Q: What does r²SCAN ΔSCF give for the N<sub>i</sub>-Sc<sub>Al</sub> associate in 2H-AlN (charge -3, atom: Sc with 5 N at 2.10 to 2.14 Å, part of the defect) (remark: such values missed their lab check, which had only other elements)?
A: The Sc 2p XPS chemical shift vs. Sc on the Al site (q = 0) is -2.33 eV, the initial-state contribution to the Sc 2p core-level shift relative to substitutional Sc on the Al site in charge state 0 is -2.09 eV and the final-state screening term in ΔE<sub>B</sub>(Sc 2p) relative to Sc_Al(q = 0) is -0.24 eV.